First-principles data

hexagonal La2O3, Cr on the La site, net spin 1 μB at charge +4 and 0 μB at charge +3 by HSE06 (remark: an unsure charge correction; such energies were too low in their lab check) => photon energy of vertical emission on electron capture at charge +4, if radiative 3.80 eV
α-GaN, complex of B on the Ga site and Li on the Ga site, charge -2, C1 symmetry by RPBE at r2SCAN's lattice (remark: further local modes may be missing) => shortest B–N bond length at the defect 1.560 Å
amorphous SiO2 slab bearing 4.1 OH per square nanometer of surface, band of the wag of CH2 bonded to C and N (one mode per cell) at the reacting site after the step (O)2Hf(NEtMe)2* + H2O → (O)2Hf(NEtMe)(OH)* + HNEtMe (earlier: Hf(NEtMe)4 binds at O-H and loses NEtMe as HNEtMe, then the grafted group loses NEtMe as HNEtMe to another O-H), 1.5 nm² cell by rev-vdW-DF2 (remark: such values missed their lab check in r2SCAN+rVV10; one small patch, and a learned potential made the glass; the product may have lower forms) => harmonic vibrational wavenumber ν̃ 1331 cm⁻¹
diamond (C), Mg–vacancy pair, charge -3, spin 1/2, about Ci symmetry, nucleus: C with 4 C at 1.53 to 1.55 Å, 2.43 Å from the atom with the most spin, mean of 2 alike by r2SCAN on HSE06 geometries => integrated spin magnetization in the atom's Voronoi volume 0.013 electrons
zincblende CdTe, complex of a Te monovacancy and H at an interstitial site, charge +1, C2v symmetry, local vibrational mode: the 3rd highest of 3, a bend or wag of H across its bonds to Cd and Cd by r²SCAN => change in harmonic wavenumber upon deuteration at the defect's H site -147.9 cm⁻¹, ratio of harmonic wavenumbers before and after replacing the H atom in the defect with deuterium 1.411
monoclinic HfO2(-111) bearing 2.3 terminal OH and 2.3 bridging OH per nm² (hydroxylated), reaction O-H* + AlHMe2 → O-AlMe2* + H2 (first ligand exchange), 1.31 nm² cell by HSE06-D3(BJ)//r2SCAN+rVV10 (remark: r2SCAN+rVV10 missed its lab check on barriers) => activation energy from the adsorbed state 0.97 eV, barrier height measured from the separated reactants -1.85 eV, ΔE‡_rev (adsorbed products → TS) 1.35 eV
diamond cubic Si (space group Fd-3m), Au on Si's site next to interstitial Mn, charge 0, spin 2, about Cs symmetry by DD-PBE0 on HSE06 geometries (remark: sensitive to the k-mesh) => integrated spin density summed over all Au sites -0.07 electrons, integrated spin density summed over all Mn sites 3.70 electrons, integrated spin density summed over all Si sites 0.37 electrons
reaction Ni(iPr-dad)2* → Ni(CH3CH(CH3)NCHCHNC(CH3)CH3)(iPr-dad)* + H* on Ni/Si-terminated NiSi(111) precovered with 2.6 H per nm², 1.54 nm² cell, iPr-dad: 1,4-diisopropyl-1,4-diazabutadiene by rev-vdW-DF2 (remark: this method missed its lab check on clean surfaces' barriers; any barrier to entering the layer is left out) => ETS relative to the gas-phase reactant -0.87 eV
amorphous Si3N4 terminated with 4.3 F atoms and 4.3 NH groups per nm², etch step (*N)SiF3 + CHF3(g) → *N(CHF2) + SiF4(g) (CHF3 breaking the last Si-N back bond; once the site has reacted with 2 HF), at the Si that starts bonded to F at 1.57, F at 1.58, F at 1.58 and N at 1.67 Å, whose 1.67 Å bond breaks, 1.16 nm² cell by transition-state theory on rev-vdW-DF2//r2SCAN+rVV10 (remark: r2SCAN+rVV10 missed its lab check on barriers; its edge-sharing tetrahedra may be unusually reactive; one patch of a glass that a learned potential made; one site of one small amorphous model; the surface is metastable, as it has a lower form) => common logarithm of the rate in s⁻¹ per empty site for crossing the barrier from the gas at 1 Torr and 25 °C -38.0, common logarithm of the rate in s⁻¹ per empty site for crossing the barrier from the gas at 1 Torr and 250 °C -21.4, common logarithm of the rate in s⁻¹ per empty site for crossing the barrier from the gas at 1 Torr and 600 °C -12.4, log10(k/s⁻¹) for barrier crossing from the adsorbed state at 25 °C -33.0, log10(k/s⁻¹) for barrier crossing from the adsorbed state at 250 °C -14.2, log10(k/s⁻¹) for barrier crossing from the adsorbed state at 600 °C -4.1
TiSi2 (space group Cmcm), V migration by the vacancy mechanism, on Ti's site, paired with a vacancy of Ti, axes a < c < b by PBEsol on r2SCAN geometries (remark: the same calculation in r2SCAN missed its lab check; an upper bound) => activation energy of diffusion at a fixed vacancy concentration 4.67 eV
hydrogenated amorphous silicon carbide (a-SiC:H, 42 at.% H, Si40C44H60 cell), reaction Si-CH3 + H2S → Si-SH + CH4 of one molecule with one Si-CH3 bond, at one 1.89 Å bond picked for a low product, with the attacked Si bonded to 4 C, and the leaving C to 3 H and 1 Si at angles of 104°, 109° and 122° to the bond, at the transition state by r2SCAN+rVV10 (remark: the glass is a bond-switching model; the highest of 2 saddles) => wavenumber of the imaginary mode with the remaining glass immobilised 724 cm⁻¹, Si–C distance (attacked atom to leaving atom) 2.32 Å, distance between the attacked Si and the S of the molecule 4.99 Å, distance between the S of the molecule and the transferred H 1.87 Å, leaving C–transferred H separation 1.29 Å
amorphous In-Ga-Zn-O (In:Ga:Zn = 1:3:2), O atom (bonded to 2 In and 1 Ga at 1.83 to 2.20 Å), defect-free, quenched sample 8 by r²SCAN (remark: such values missed their lab check; a learned potential made the glass) => ¹⁷O quadrupole coupling constant (C_Q) 3.49 MHz, η (EFG) 0.42
zincblende ZnS (space group No. 216), B hopping between interstitial positions, path: the lowest for long-range travel, charge -1 by r²SCAN (remark: a rival form or path lies close; not checked against measurements) => lowest principal value of the migration dipole tensor, P_saddle − ⟨P_ground⟩ with the ground state averaged over its orientations (positive when it dilates the lattice) -7.1 eV, intermediate principal component of the activation elastic dipole, saddle point minus orientation-averaged ground state (positive if it expands the crystal) -1.3 eV, largest principal value of the saddle-point elastic dipole tensor relative to the orientationally averaged ground-state dipole tensor (positive for lattice expansion) 6.6 eV
wurtzite AlN (space group No. 186), Ta on the Al site, charge +1, spin 1/2, about Cs symmetry, nucleus: Al with 4 N at 1.86 to 1.93 Å, 2.99 Å from the atom with the most spin, mean of 2 alike by PBEsol on HSE06 geometries (remark: the isotropic part lacks core polarization) => isotropic ²⁷Al HFCC 9.13 MHz, axial part b of the aluminum-27 hyperfine interaction (A∥ = A_iso + 2b) 0.36 MHz
non-crystalline In-Ga oxide of metal composition In:Ga = 1:2, Ga atom (bonded to 4 O; to 5 O without the defect; 3.27 Å from the defect) at interstitial H (charge -1; as H on metal; nearest metals Ga at 1.5 Å, Ga at 2.8 Å, Ga at 3.0 Å, Ga at 3.3 Å and In at 3.4 Å) by LAK on r2SCAN geometries (remark: such values missed their lab check; a learned potential made the glass; usually not the lowest form at this charge) => ⁷¹Ga NMR quadrupolar coupling parameter C_Q 13.9 MHz
[Co(C3H4N2)2(H2O)4]²⁺(aq) ⇌ [Co(C3H4N2)2(OH)(H2O)3]⁺(aq) + H⁺(aq), ligand, in any protonation state: pyrazole by PBE0-D3(BJ)/SMD//B3LYP-D4 with no outer waters and a literature proton hydration energy (remark: the same calculation in ωB97M-V/SMD missed its lab check; the method's mean absolute error on like measurements is 4.1 log units) => ionisation constant pKa at 25 °C 11.7